DFT (r2SCAN) gives rhodium at the coincidence-lattice interface of copper (111) with the nitrogen-terminated (111) face of TiN (most stable solute position, Γ = 1/0.66 atoms/nm², 4:3 interface supercell, twisted by 30°, TiN lattice strained -2.4% and -2.4%) (remark: an idealized interface, with no sites tried inside the TiN) a r_min(Rh–Cu) measured from the solute of 2.55 Å, a q_Bader of the Rh solute of -0.41 e, a Hirshfeld-partitioned magnetic moment of solute Rh of 0.00 μ_B and a Voronoi volume of the Rh solute of 11.9 Å^3.